Simulation summary

VNi2Be(0001) surface in P63/mmc, NSP calculation | PBEsol | γ_surf: 2.6 J/m²
Nb3WB4 in Amm2, (213) surface | r2SCAN | γ_surf: 3.4 J/m²
LuCuO2(01-12) surface in R-3m | r2SCAN | γ_surf: 0.9 J/m²
La3AsSe3(02-21) surface in R3c | r2SCAN+rVV10 | γ_surf: 0.9 J/m²
orthorhombic GeS2(111) surface | r2SCAN+rVV10 | γ_surf: 0.3 J/m²
Hf2Ni2AlSb(100) surface in I-42d, NSP calculation | r2SCAN | γ_surf: 2.0 J/m²
Na5NdO4(015) surface in Immm | r2SCAN | γ_surf: 0.6 J/m²
RbGeCl3(310) surface in Pna21 | r2SCAN+rVV10 | γ_surf: 0.2 J/m²
TaCoGe(100) surface in F-43m, NSP calculation | r2SCAN (remark: may be polar) | γ_surf: 3.0 J/m²
Be11PtSe12(101) surface in Fdd2 | r2SCAN (remark: perhaps lowered by a distortion) | γ_surf: 0.1 J/m²
Ta2Co2GeSi in P-4m2, (112) surface, no spin | r2SCAN | γ_surf: 2.9 J/m²
Mg2Ta2Mo3N8(102) surface in Cmcm | r2SCAN | γ_surf: 2.3 J/m²
Na7Be8MnSiO4(AsO4)7(001) surface in C2 | r2SCAN (remark: perhaps lowered by a distortion) | γ_surf: 1.1 J/m²
layered perovskite Sr2MoO4(100) surface in I4/mmm | r2SCAN | γ_surf: 1.1 J/m²
KVO3(120) surface in Pbcm | r2SCAN | γ_surf: 0.3 J/m²
Ag2Te2Se in R-3m, (101) surface | r2SCAN+rVV10 | γ_surf: 0.5 J/m²